DFT results

Calculations on tantalum monophosphide (space group Fm-3m) with r2SCAN yield a DOS within ~0.4 eV of E_F of 0.601 states/eV per atom. With PBE, we obtain for the (001) surface of monoclinic HfO2 (space group P21/c) (7.8 Å film) a valence band maximum below the vacuum level of 7.24 eV. Calculations on SiGe5 (space group I-4m2) with MACE-MPA-0 (machine-learned potential) yield a formation energy from the elements of 0.01 eV/atom. Calculations on Si(Ge) (q = 0) in zincblende SiGe (32-atom cell, Si-rich growth conditions) with PW91 (remark: doubtful) yield a ΔE_f of 0.01 eV.